At the HSE06 hybrid DFT level, a C DB backed by three Si atoms near the 4H-SiC(0001)/Al₂O₃ interface (1.1 Å into the 4H-SiC from its (0001̄) carbon-face interface with Al₂O₃ (interface 2)) (remark: one site in one model; one charge is only metastable; this method failed its lab check) shows a +1/0 trap level above the valence band edge of 4H-SiC of -0.11 eV, a +1/0 transition level below the CBM of 4H-SiC of 3.25 eV, a (+1/0) charge transition level above the VBM of amorphous Al₂O₃ of 2.36 eV and an Ec − E(+1/0), amorphous Al₂O₃ of 3.08 eV.

At the TASK level, a near-interface hydrogen interstitial in SiO₂/4H-SiC(11̄00) (0.1 Å into the 4H-SiC from interface 1, bonded to 1 O at charge +1, bonded to 1 O at charge -1) (remark: one site in one model; the H stays a proton, with its electrons on the stack's own atoms; its depth differs with its charge; the same calculation in HSE06 missed its lab check) shows a 0/-1 trap level above the valence band edge of 4H-SiC of 2.00 eV.